Simulation summary

## orthorhombic Mo2C (010), 6.0 Å film
GGA-PBEsol results
mean distance to the nearest neighbour: 2.061 Å
distance between the film's outermost nuclei: 4.604 Å
shortest distance between two atoms: 2.026 Å

## RhPt (10-10) (R-3m), 6.3 Å film
GGA-PBEsol results
mean distance to the nearest neighbour: 2.632 Å
distance between the film's outermost nuclei: 5.286 Å
shortest distance between two atoms: 2.583 Å

## AlCl3 (C2/m), sheet, 5 layers
PBE+D3(BJ) results
mean distance to the nearest neighbour: 2.330 Å
height between the outermost atoms: 26.16 Å
mean spacing of the layers: 5.871 Å

## Nb2C (10-10) (P-3m1), 21.7 Å film
GGA-PBE results
mean distance to the nearest neighbour: 2.178 Å
distance between the film's outermost nuclei: 20.33 Å
shortest distance between two atoms: 2.100 Å